[PET-OMat-S (machine-learned potential)] rhombohedral Cs1 I6 In2 Y1 (R3, #146): formation enthalpy = -1.21 eV per atom
[SCAN+rVV10] tetragonal La2 O5 Pd2 (P4₂/m, #84): formation enthalpy = -2.55 eV per atom
[rev-vdW-DF2] CaYTeSe (R3m): formation enthalpy = -1.74 eV per atom
[optB88-vdW] rhombohedral Ca2 Cl1 N1 (R-3m, #166) (remark: doubtful: it includes the strain energy of another functional's geometry): formation enthalpy = -1.87 eV per atom
[PET-OMat-S+D3(BJ) (machine-learned potential)] hexagonal Br2 H1 K1 (P6₃/mmc, #194): formation enthalpy = -1.21 eV per atom
[HSE06] trigonal F6 Li1 Rb1 Zn1 (P312, #149): formation enthalpy = -1.86 eV per atom
[r2SCAN+rVV10] monoclinic Ni1 V1 (P2/m, #10): formation enthalpy = -0.17 eV per atom
[LDA] trigonal Hg1 S4 Se4 Zn7 (P3m1, #156) (remark: doubtful: it includes the strain energy of another functional's geometry): formation enthalpy = -0.67 eV per atom
[PBEsol] tetragonal Cl4 K2 Pd1 (P4/mmm, #123): formation enthalpy = -1.42 eV per atom; vs experiment: formation enthalpy = -1095 kJ/mol (298.15 K)
[PET-OMat-S+D3(BJ) (machine-learned potential)] GeSi4C5 (R3m): formation enthalpy = -0.18 eV per atom
[RPA@r2SCAN] V2Ir3In (P4/mmm): formation enthalpy = -0.44 eV per atom
[PET-MAD-S 1.6 (machine-learned potential)] tetragonal Hf1 In2 Pd1 (P4/mmm, #123): formation enthalpy = -0.39 eV per atom